Calculated properties

MoSe2Te2W (P-6m2, hexagonal), -2.4% (0001) biaxial strain / rev-vdW-DF2 (remark: without LO-TO splitting) / highest phonon wavenumber at q = 0 (without LO–TO splitting) 338 cm^-1